* Rh2AuGe (space group Fm-3m): vdW-DF3-opt2 ΔH_f -0.12 eV atom⁻¹
* Sr3Ga2S6 (space group I4/mmm): hybrid DFT (HSE06) (remark: doubtful: it includes the strain energy of another functional's geometry) ΔH_f -1.46 eV atom⁻¹
* Ti2MnPt2CoAl2 (space group C222), chemically ordered, C222: PET-OMat-S (machine-learned potential) ΔH_f -0.75 eV atom⁻¹
* ZnAlSbS (space group R3m): SCAN (remark: doubtful: it includes the strain energy of another functional's geometry) ΔH_f -0.50 eV atom⁻¹